DFT results

crystal & space group & method & remark & HSE06-calculated average altermagnetic (AM) splitting of opposite-spin bands [eV] \\
\hline
Cl6 Na2 W1 & P2$_{1}$/c, #14 & a test of r²SCAN+rVV10's magnetic order (no splitting calculated) & - & 0.000 \\
Au1 Ba1 O5 Ru1 & Cmcm, #63 & a study of an altermagnet's splitting in HSE06 (with r²SCAN's k-mesh correction) & - & 0.022 \\
Cr1 H2 O4 Sc1 & Cc, #9 & a test of r²SCAN's magnetic order (no splitting calculated) & - & 0.000 \\
Co(OH)F & Pmn21 & a study of an altermagnet's splitting in HSE06 (with r²SCAN's k-mesh correction) & from a coarse k-mesh & 0.027 \\